At the LC-ωPBE level, a Ge3≡Ge• dangling bond near the Al2O3/Ge(001) interface (0.7 Å into the Ge from interface 1, the upper (001) face of Ge against Al2O3, total charge 0, reaction: Ge• + NH3 → Ge-NH2 + H) (remark: one path at one site in one model; the bonds that change differ from those named; the released atom ends up bonded, not free; a carrier stays in the bands, so the reacting atoms have another charge; not checked against measurements) shows a forward barrier of 1.17 eV, a reverse barrier of 1.60 eV and a reaction energy (final less initial state) of -0.43 eV.

At the DFT-r2SCAN level, a Si dangling bond (backed by one Ge, one O and one Si) near the interface of SiO2 on Si0.5Ge0.5(001) strained to Si (0.7 Å into the Si0.5Ge0.5 from interface 2, total charge -1, reaction: Si-H → H in one of that atom's back bonds) (remark: one path at one site in one model; a carrier stays in the bands, so the reacting atoms have another charge; the same calculation in HSE06 missed its lab check) shows a forward barrier of 1.83 eV, a reverse barrier of 0.07 eV and a reaction energy (final less initial state) of 1.76 eV.

According to DFT-r2SCAN, a regular Si-O bond near the interface of SiO2 on the polar faces of 4H-SiC (model 3) (0.2 Å into the amorphous SiO2 from interface 1, the Si face, (0001), of 4H-SiC against SiO2, total charge 0, reaction: Si-O + H2O → Si-OH + H-O) (remark: one path at one site in one model; a route with other bond changes is lower; HSE06 and r2SCAN have different tops; not checked against measurements) has a forward barrier of 1.89 eV and a reverse barrier of 2.09 eV.